At the MEAM (force field) level, Co4Cu intermetallic (space group No. 8) (remark: without LO-TO splitting) shows a highest zone-center phonon of 260 cm-1.